DFT results

compound & space group & case & functional & remark & result \\
\hline
SnPb3C2Ge2 & Pmm2 & -0.8% biaxial strain in the (001) plane & r²SCAN & - & density of states within about 0.2 eV of the Fermi level 0.250 states/eV per atom; energy relative to the unstrained cell 0.931 meV/atom; mean in-plane stress, positive in tension -0.797 GPa \\
NbAu & P4/nmm, No. 129 & - & rev-vdW-DF2 & - & density of states within about 0.2 eV of the Fermi level 0.809 states/eV per atom; mean Fermi velocity 5.089 10⁵ m/s; elastic constant C11 243.9 GPa; elastic constant C12 125.8 GPa; elastic constant C13 149.8 GPa; elastic constant C33 250.1 GPa \\
Ti$_{3}$NbZn$_{2}$ & P4/mmm, No. 123 & - & DFT-LDA & - & density of states within about 0.2 eV of the Fermi level 1.030 states/eV per atom \\
Ba2IrCu & R3m & at 0.5 GPa & HSE03+SOC & - & density of states within about 0.2 eV of the Fermi level 0.437 states/eV per atom \\
SiSTe & R$\bar{3}$m, No. 166 & (0001) biaxial strain, ε = -1.5% & optB86b-vdW & - & density of states within about 0.2 eV of the Fermi level 0.412 states/eV per atom; energy relative to the unstrained cell 5.546 meV/atom; mean in-plane stress, positive in tension -2.632 GPa \\
Zr$_{2}$PdAuCu$_{2}$In$_{2}$ & P$\bar{4}$m2, No. 115 & same cell size and shape as Zr$_{2}$PdNiCu$_{2}$In$_{2}$ & HSE & - & density of states within about 0.2 eV of the Fermi level 0.174 states/eV per atom \\
Ta4Mo & R-3m & +2.25% uniaxial strain along [11-20] & rev-vdW-DF2 & - & density of states within about 0.2 eV of the Fermi level 1.094 states/eV per atom \\
Ba$_{2}$CaAu & Amm2, No. 38 & - & r2SCAN+SOC & - & density of states within about 0.2 eV of the Fermi level 0.983 states/eV per atom; mean Fermi velocity 2.577 10⁵ m/s \\
SrAuCuGe$_{2}$ & I$\bar{4}$m2, No. 119 & (001) biaxial strain, ε = +0.75% & HSE & - & density of states within about 0.2 eV of the Fermi level 0.275 states/eV per atom; energy relative to the unstrained cell 0.828 meV/atom; mean in-plane stress, positive in tension 0.894 GPa \\
TaSnSSe$_{3}$ & P3m1, No. 156 & - & GGA-PBEsol & - & density of states within about 0.2 eV of the Fermi level 0.596 states/eV per atom \\
Co$_{5}$In & P$\bar{6}$2m, No. 189 & - & r²SCAN & - & density of states within about 0.2 eV of the Fermi level 0.767 states/eV per atom; spin polarisation near the Fermi level -64.34 %; largest spin moment on one atom 1.911 μB \\
Al5Y & P4/mmm & - & GGA-PBEsol & doubtful & density of states within about 0.2 eV of the Fermi level 0.460 states/eV per atom \\
TaO & P4/nmm & on the lattice of VO & MS-PBEl & - & density of states within about 0.2 eV of the Fermi level 0.369 states/eV per atom; mean Fermi velocity 6.677 10⁵ m/s \\
In$_{3}$Ga$_{2}$N$_{4}$As & R3m, No. 160 & - & GGA-PBEsol & - & density of states within about 0.2 eV of the Fermi level 0.037 states/eV per atom \\
LaTiN$_{2}$ & R$\bar{3}$m, No. 166 & - & r2SCAN+SOC & - & density of states within about 0.2 eV of the Fermi level 0.298 states/eV per atom; mean Fermi velocity 6.333 10⁵ m/s \\
WNi & P4/mmm & on the lattice of WIr & DFT-LDA & - & density of states within about 0.2 eV of the Fermi level 1.031 states/eV per atom; mean Fermi velocity 3.712 10⁵ m/s; largest spin moment on one atom 0.000 μB \\